First-principles data

orthorhombic GaCdY in Cmcm by PET-OMat-S (machine-learned potential) -> volume 23 Å³/atom
tetragonal RhCaGeSi2 in I4mm by r²SCAN -> volume 18 Å³/atom
monoclinic BiSe2 in C2/m by rev-vdW-DF2 -> volume 28 Å³/atom
monoclinic Bi4SnS7 in Cm by PET-MAD-S 1.6 (machine-learned potential) -> volume 27 Å³/atom